First-principles data

Cu in the symmetric tilt Σ3(112)/[1$\bar{1}$0] GB of fcc Ir, substituting for Ir 1.4 Å from the boundary plane, one solute atom per 0.72 nm²
functional: r²SCAN
remark: this method missed its lab check
segregation energy ΔE$_{seg}$ from a bulk Ir substitutional site (negative if bound): -0.10 eV